{"compound": "gaseous CrI3", "system": "name: chromium triiodide", "method": "binary-encounter-Bethe (BEB) theory on G0W0 levels//ωB97X-D3(BJ)", "remark": "not checked against measurements", "total ionization cross section at an incident electron energy of 10 eV [Å²]": 0.175, "total ionization cross section at an incident electron energy of 12 eV [Å²]": 2.17, "total ionization cross section at an incident electron energy of 15 eV [Å²]": 6.10, "total ionization cross section at an incident electron energy of 20 eV [Å²]": 10.9, "total ionization cross section at an incident electron energy of 30 eV [Å²]": 16.5, "total ionization cross section at an incident electron energy of 50 eV [Å²]": 19.6}
{"compound": "gaseous Ti(OMe)4(SMe2)", "system": "name: (dimethyl sulfide)tetramethoxotitanium", "method": "binary-encounter-Bethe (BEB) theory on Hartree-Fock orbitals with an ωB97M-V threshold", "remark": "not checked against measurements", "total ionization cross section at an incident electron energy of 10 eV [Å²]": 0.258, "total ionization cross section at an incident electron energy of 12 eV [Å²]": 0.800, "total ionization cross section at an incident electron energy of 15 eV [Å²]": 3.15, "total ionization cross section at an incident electron energy of 20 eV [Å²]": 8.93, "total ionization cross section at an incident electron energy of 30 eV [Å²]": 18.4, "total ionization cross section at an incident electron energy of 50 eV [Å²]": 26.9}
{"compound": "gaseous Si(tBu)Cl2", "system": "name: (tert-butyl)dichlorosilicon", "method": "binary-encounter-Bethe (BEB) theory on G0W0 levels//ωB97X-D3(BJ)", "remark": "not checked against measurements", "total ionization cross section at an incident electron energy of 10 eV [Å²]": 0.195, "total ionization cross section at an incident electron energy of 12 eV [Å²]": 0.603, "total ionization cross section at an incident electron energy of 15 eV [Å²]": 2.96, "total ionization cross section at an incident electron energy of 20 eV [Å²]": 8.15, "total ionization cross section at an incident electron energy of 30 eV [Å²]": 15.3, "total ionization cross section at an incident electron energy of 50 eV [Å²]": 20.8}
{"compound": "gaseous CoCl(CO)2", "system": "name: dicarbonylchlorocobalt", "method": "binary-encounter-Bethe (BEB) theory on G0W0 levels//ωB97X-D3(BJ)", "remark": "not checked against measurements", "total ionization cross section at an incident electron energy of 10 eV [Å²]": 0.0925, "total ionization cross section at an incident electron energy of 12 eV [Å²]": 0.684, "total ionization cross section at an incident electron energy of 15 eV [Å²]": 1.86, "total ionization cross section at an incident electron energy of 20 eV [Å²]": 3.91, "total ionization cross section at an incident electron energy of 30 eV [Å²]": 7.63, "total ionization cross section at an incident electron energy of 50 eV [Å²]": 11.2}
{"compound": "gaseous WO2", "system": "name: tungsten dioxide", "method": "binary-encounter-Bethe (BEB) theory on G0W0 levels//ωB97X-D3(BJ)", "remark": "not checked against measurements; spin-contaminated", "total ionization cross section at an incident electron energy of 10 eV [Å²]": 0.217, "total ionization cross section at an incident electron energy of 12 eV [Å²]": 0.610, "total ionization cross section at an incident electron energy of 15 eV [Å²]": 1.52, "total ionization cross section at an incident electron energy of 20 eV [Å²]": 3.38, "total ionization cross section at an incident electron energy of 30 eV [Å²]": 5.70, "total ionization cross section at an incident electron energy of 50 eV [Å²]": 7.63}
{"compound": "gaseous Si(OMe)3(acac)", "system": "name: (acetylacetonato)trimethoxysilane", "method": "binary-encounter-Bethe (BEB) theory on G0W0 levels//ωB97X-D3(BJ)", "remark": "not checked against measurements", "total ionization cross section at an incident electron energy of 10 eV [Å²]": 0.0897, "total ionization cross section at an incident electron energy of 12 eV [Å²]": 1.16, "total ionization cross section at an incident electron energy of 15 eV [Å²]": 3.73, "total ionization cross section at an incident electron energy of 20 eV [Å²]": 10.6, "total ionization cross section at an incident electron energy of 30 eV [Å²]": 21.1, "total ionization cross section at an incident electron energy of 50 eV [Å²]": 30.5}
{"compound": "gaseous ZrCl3(StBu)", "system": "name: (tert-butanethiolato)trichlorozirconium", "method": "binary-encounter-Bethe (BEB) theory on G0W0 levels//ωB97X-D3(BJ)", "remark": "not checked against measurements", "total ionization cross section at an incident electron energy of 10 eV [Å²]": 0.0728, "total ionization cross section at an incident electron energy of 12 eV [Å²]": 0.747, "total ionization cross section at an incident electron energy of 15 eV [Å²]": 4.42, "total ionization cross section at an incident electron energy of 20 eV [Å²]": 11.6, "total ionization cross section at an incident electron energy of 30 eV [Å²]": 21.2, "total ionization cross section at an incident electron energy of 50 eV [Å²]": 28.6}
{"compound": "gaseous SiMeBr", "system": "name: bromo(methyl)silicon", "method": "binary-encounter-Bethe (BEB) theory on G0W0 levels//ωB97X-D3(BJ)", "remark": "not checked against measurements", "total ionization cross section at an incident electron energy of 10 eV [Å²]": 0.233, "total ionization cross section at an incident electron energy of 12 eV [Å²]": 0.970, "total ionization cross section at an incident electron energy of 15 eV [Å²]": 2.69, "total ionization cross section at an incident electron energy of 20 eV [Å²]": 5.59, "total ionization cross section at an incident electron energy of 30 eV [Å²]": 9.08, "total ionization cross section at an incident electron energy of 50 eV [Å²]": 11.3}
{"compound": "gaseous BH(NH2)2", "system": "name: diaminoborane", "method": "binary-encounter-Bethe (BEB) theory on G0W0 levels//ωB97X-D3(BJ)", "remark": "not checked against measurements", "total ionization cross section at an incident electron energy of 10 eV [Å²]": 0.0499, "total ionization cross section at an incident electron energy of 12 eV [Å²]": 0.328, "total ionization cross section at an incident electron energy of 15 eV [Å²]": 1.14, "total ionization cross section at an incident electron energy of 20 eV [Å²]": 2.76, "total ionization cross section at an incident electron energy of 30 eV [Å²]": 5.25, "total ionization cross section at an incident electron energy of 50 eV [Å²]": 7.36}
{"compound": "gaseous Al(SiMe3)Cl2", "system": "name: dichloro(trimethylsilyl)aluminium", "method": "binary-encounter-Bethe (BEB) theory on G0W0 levels//ωB97X-D3(BJ)", "remark": "not checked against measurements", "total ionization cross section at an incident electron energy of 10 eV [Å²]": 0.0611, "total ionization cross section at an incident electron energy of 12 eV [Å²]": 0.638, "total ionization cross section at an incident electron energy of 15 eV [Å²]": 3.33, "total ionization cross section at an incident electron energy of 20 eV [Å²]": 9.17, "total ionization cross section at an incident electron energy of 30 eV [Å²]": 16.7, "total ionization cross section at an incident electron energy of 50 eV [Å²]": 22.2}
{"compound": "gaseous FeI2(CO)4", "system": "name: tetracarbonyldiiodoiron", "method": "binary-encounter-Bethe (BEB) theory on Hartree-Fock orbitals with an ωB97M-V threshold", "remark": "not checked against measurements", "total ionization cross section at an incident electron energy of 10 eV [Å²]": 0.303, "total ionization cross section at an incident electron energy of 12 eV [Å²]": 2.32}
{"compound": "gaseous HSCH2CH2SH", "system": "name: 1,2-ethanedithiol", "method": "binary-encounter-Bethe (BEB) theory on G0W0 levels//ωB97X-D3(BJ)", "remark": "not checked against measurements", "total ionization cross section at an incident electron energy of 10 eV [Å²]": 0.167, "total ionization cross section at an incident electron energy of 12 eV [Å²]": 0.941, "total ionization cross section at an incident electron energy of 15 eV [Å²]": 2.73, "total ionization cross section at an incident electron energy of 20 eV [Å²]": 6.02, "total ionization cross section at an incident electron energy of 30 eV [Å²]": 10.5, "total ionization cross section at an incident electron energy of 50 eV [Å²]": 13.8}